| formula | case | method | remark | result |
|---|---|---|---|---|
| the reaction cyclo[CH(SiCl2)CHCHCHCH]* → cyclo[CH(SiCl)CHCHCHCH]* + Cl* on Si/Ti-terminated C54-TiSi2(131) (axes a < b < c) | - | harmonic transition-state theory on optB88-vdW//rev-vdW-DF2 | the same calculation in rev-vdW-DF2 missed its lab check on barriers; the saddle has no imaginary mode on a rigid slab; the barrier may be too low, as DFT didn't follow the whole path | log10 of the forward rate constant in s⁻¹ (200 °C) 11.7; log10 of the forward rate constant in s⁻¹ (300 °C) 11.9; log10 of the forward rate constant in s⁻¹ (400 °C) 12.1; log10 of the backward rate constant in s⁻¹ (300 °C, per site at unit coverages) 7.0 |
| single Ag adatom on 3%-biaxially-tensile-strained graphene | - | transition-state theory on r2SCAN+rVV10 | this method missed its lab check on barriers; the prefactor is assumed, and may be tenfold off; only a scale, as the barrier is under 3 kT | rate per path of hopping in the easiest direction (25 °C) 4.7e+12 s⁻¹; rate per path of hopping in the easiest direction (100 °C) 6.3e+12 s⁻¹; rate per path of hopping in the easiest direction (250 °C) 9.3e+12 s⁻¹; rate per path of hopping in the easiest direction (400 °C) 1.2e+13 s⁻¹ |
| adsorbed HCOOH on chd-precovered (1.2 nm⁻²) Ru(10-15) | 1.69 nm² cell, chd: 1,3-cyclohexadiene | rev-vdW-DF2 | this method missed its lab check on clean surfaces | adsorption energy (negative if bound) -1.12 eV |
| α-cristobalite SiO2(101) with 4.9 single silanols per nm² | band of the O-C stretch of CH2 bonded to C and O (mixed with the C-C stretch of CH3 bonded to C; one mode per cell) at the reacting site after the step O-H* + SiMe3(OEt) → O-SiMe2(OEt)* + CH4, 1.6 nm² cell | PBEsol | not checked against measurements; the product may have lower forms; rough, from few k-points | infrared intensity (per cell, summed over both in-plane directions) 190 km/mol |